Computed values

1. trigonal SbTeCl (P3m1), two-dimensional crystal, 3 layers: HSE06+D3(BJ) (remark: doubtful) work function 7.26 eV
2. monoclinic Cd2ZnWO6 (P21/c): GGA-PBEsol volume 11.4 Å³/atom
3. CrMoAs2 (Pmc21), (010) surface, 18.7 Å film: HSEsol computed band gap 0.00 eV
4. Zr3Ni (Cmcm): EAM (force field) (remark: doubtful: it relaxed to a cell whose proportions differ from the given one's by over 8%) volume 19.3 Å³/atom
5. tetragonal TaNb2Mo5(100) (I4/mmm), 11.2 Å film: PET-MAD-S 1.6 (machine-learned potential) surface energy 2.79 J/m2
6. trigonal ordered Hf2BiSb0.5P0.5 (P-3m1), gallium incorporated on the antimony sublattice (Ga(Sb)), 1 in 4: GGA-PBEsol (remark: doubtful) substitution energy -0.06 eV
7. orthorhombic VAlF5(001) (Immm), 7.6 Å film: HSE06 hybrid DFT net moment 0.43 μB/atom
8. trigonal K2Mg2Si2O7(10-10) (P-31m), 13.2 Å film: DFT-LDA (remark: doubtful: it includes the strain energy of another functional's geometry) surface energy 1.11 J/m2
9. monoclinic ordered W0.5Mo0.5S0.5Se1.5 (P21/m), neutral antisite tungsten on the molybdenum sublattice (W(Mo)), 24-atom cell, from the pure elements: r²SCAN+D3(BJ) defect formation energy 0.35 eV
10. trigonal La2Pd6In (P-3m1): GGA-PBEsol shear modulus (Hill average) 32.72 GPa, Young's modulus (Hill average) 89.22 GPa, elastic constant C11 183.7 GPa, elastic constant C12 82.98 GPa, elastic constant C13 81.86 GPa, elastic constant C33 133.4 GPa
11. Hf3Pt (Pm-3n): r2SCAN meta-GGA density of states within about 0.4 eV of the Fermi level 0.999 states/eV per atom
12. tetragonal FeNbGe2 (P4/nmm): HSE06 hybrid DFT net moment 0.76 μB/atom
13. rhombohedral KNCO(11-20) (R3m), 10.4 Å film: r²SCAN+rVV10 ionization energy 5.71 eV
14. monoclinic ordered Ba0.5Ca0.5B2F8 (C2/m): DFT-LDA (remark: doubtful) hole mass (harmonic mean over directions) 3.422 m_e
15. tetragonal Cu5Al4 (I4/mmm): EAM (force field) elastic constant C44 105.7 GPa, Poisson's ratio (Hill average) 0.329, longitudinal speed of sound in a polycrystal 6.405 km/s, transverse speed of sound in a polycrystal 3.232 km/s, elastic Debye temperature 463.3 K
16. Cs2PbZn2S4 (C2/m), Te substituting for S (3-fold site), 1 in 12: r²SCAN+rVV10 (remark: doubtful: it includes the strain energy of another functional's geometry) substitution energy 0.87 eV
17. tetragonal Ti5Mo3 (P4/mmm): GGA-PBEsol density of states within about 0.2 eV of the Fermi level 1.591 states/eV per atom
18. CaRu2C2 (I4/mmm), (100) surface, 5.7 Å film: TM work function 4.36 eV
19. tetragonal Ta5Mn4Fe(110) (P4/mmm), 8.6 Å film: GGA-PBEsol work function 4.71 eV
20. Hf2Pt2AlSb (Fdd2), Y substituting for Hf, 1 in 8: HSE06 hybrid DFT computed widest gap near the Fermi level 1.150 eV, computed gap between filled and empty levels 0.000 eV
21. monoclinic In3Al4P6As (Cm), neutral indium-site vacancy (V(In)) (site 2 of 3), 42-atom cell: r2SCAN meta-GGA (remark: doubtful: the moment doesn't fit the electron count, so bands are partly filled on this k-mesh) net spin moment of the cell 2 μB, largest spin moment on one atom 0.462 μB
22. tetragonal Y2Cu3GaGe4 (P-4m2), neutral germanium-site vacancy (V(Ge)) (site 2 of 3), 30-atom cell: GGA-PBEsol density of states within about 0.4 eV of the Fermi level 0.277 states/eV per atom
23. hexagonal CmCl3 (P63/m): GGA-PBEsol energy of formation -2.28 eV/atom
24. orthorhombic CsRbTlSb(100) (Imm2), 9.2 Å film: MS-B86bl electron affinity 1.42 eV